According to PBEsol, scandium-doped Hf0.5Zr0.5O2 in the polar Pca2_1 phase, Sc on 12.5% of cation sites with compensating V_O on 3.12% of O sites ((111) film, +2% biaxial strain, one Hf14Zr14Sc4O62 SQS, lowest-barrier unconstrained switching path found, 32 f.u.) (remark: not checked against measurements; the polar phase is strongly distorted) has a polarization reversal barrier of 6.9 meV per formula unit. At the r²SCAN with semicore states level, an O atom (bonded to 3 Ga at 1.83 to 2.11 Å) in amorphous indium gallium zinc oxide with an atomic ratio of In:Ga:Zn = 1:4:1 (quenched sample no. 6, free of defects) (remark: such values missed their lab check; a learned potential made the glass) shows a ¹⁷O quadrupolar coupling constant C_Q of 4.04 MHz.